First-principles data

mBEEF predicts that strontium-site barium ($\mathrm{Ba_{Sr}}$) (4-fold site) in Sr$_{5}$Ag$_{3}$ (space group Fmmm) (1 out of 20) (remark: doubtful: it includes the strain energy of another functional's geometry) has an energy of substitution of 0.09 eV. HSE12s+SOC gives Ca$_{3}$Ag$_{2}$ (space group P4/mbm) a theoretical E$_{g}$ of 0.00 eV.